Simulation summary

formula, symmetry, functional, result
tetragonal Ca2Sc2Sn2O, I4/mmm, r2SCAN, density of states at the Fermi energy including spin-orbit interaction 0.09 per eV per atom
monoclinic SrCaYRuO6, Pc, r2SCAN, electron mass parallel to the a-axis 4.0 mₑ; me* along b 4.1 mₑ; effective electron mass along c* 40 mₑ
monoclinic Rb2AgSbCl6, P21/c, r²SCAN+rVV10, ⟨V_Bader⟩(Rb) 28.5 Å^3; ⟨V_Bader⟩(Ag) 18.6 Å^3; ⟨V_Bader⟩(Sb) 18.4 Å^3; ⟨V_Bader⟩(Cl) 32.0 Å^3
hexagonal Au5Sb, P-62m, r2SCAN, "plasma frequency 5.98 eV; Fermi velocity vF (rms) 9.71 ×10⁵ m/s; resistivity–mean free path product (ρλ) 13.9 ×10⁻¹⁶ Ω m²; ωp,min 5.52 eV; maximum Drude plasma frequency 6.81 eV; figure of merit ρλ along the optimal transport axis 11.7 ×10⁻¹⁶ Ω m²"
monoclinic C13H19NO5, P21, r²SCAN+rVV10 shifted to the HSE06 gap, "n (λ = 589 nm, E at 19° to a) 1.60; refractive index for 589 nm light polarised parallel to the b-axis 1.64; n (λ = 589 nm, E at 14° to c) 1.66"
Rb2CeAs2O6, P-3m1, r2SCAN, energy separation ΔE to the next valence band 0.07 eV
tetragonal LiCu2TaSe4, P-42m, r²SCAN+rVV10, effective mass of electrons in the (001) plane 1.3 mₑ; c-axis electron effective mass 0.67 mₑ
orthorhombic Mg6Zn5Al, Cmmm, r2SCAN, unscreened Drude plasma energy 7.98 eV; minimum Drude plasma frequency over polarization directions 7.64 eV; lowest plasmon energy 12.10 eV; plasmonic figure of merit −ε′/ε″ at 633 nm 1.4; percentage of solar radiation absorbed by an opaque slab 14 %; daylight transmission at 10 nm thickness 17 %
tetragonal Pd5ZnSi, P4/mmm, r2SCAN, ⟨V_Bader⟩(Pd) 16.6 Å^3; ⟨V_Bader⟩(Zn) 11.6 Å^3; ⟨V_Bader⟩(Si) 9.7 Å^3
triclinic HfZr6Zn2, P-1, r2SCAN, orbital-resolved DOS at EF for Hf 5d (eV⁻¹ per Hf atom) 1.06; orbital-resolved DOS at EF for Zr 4d (eV⁻¹ per Zr atom) 1.10; orbital-resolved DOS at EF for Zn 3d (eV⁻¹ per Zn atom) 0.016
tetragonal LaMgIn5, P4/mmm, r2SCAN, ⟨V_Bader⟩(La) 24.0 Å^3; ⟨V_Bader⟩(Mg) 6.8 Å^3; ⟨V_Bader⟩(In) 31.6 Å^3
rhombohedral Au2InBi, R-3m, r2SCAN, ⟨V_Bader⟩(Au) 25.9 Å^3; ⟨V_Bader⟩(In) 19.0 Å^3; ⟨V_Bader⟩(Bi) 25.1 Å^3
orthorhombic AgTaS3, Cmcm, r2SCAN, orbital-resolved DOS at EF for Ag 4d (eV⁻¹ per Ag atom) 0.006; orbital-resolved DOS at EF for Ta 5d (eV⁻¹ per Ta atom) 0.022; orbital-resolved DOS at EF for S 3p (eV⁻¹ per S atom) 0.009
(H3O)Cl·H2O, P21/c, r²SCAN+rVV10 shifted to the HSE06 gap, direct optical absorption onset E_onset at 1 μm⁻¹ 6.85 eV; calculated optical absorption onset relative to Eg 0.10 eV; direct optical absorption onset E_onset at 10 μm⁻¹ 7.67 eV; absorption coefficient at 589 nm from direct transitions 0.00 per μm; ideal PCE at 0.5 μm absorber thickness (direct transitions only) 0.0 %
triclinic K2ZnPu3O12, P-1, r2SCAN, volume 17 Å^3/atom
monoclinic Pt4BiP, C2/m, r2SCAN, interband contribution to ε2 at 0.5 eV 67; interband contribution to ε2 at 0.75 eV 43; interband contribution to ε2 at 1 eV 39; interband contribution to ε2 at 1.25 eV 37; interband contribution to ε2 at 1.5 eV 32; interband contribution to ε2 at 2 eV 22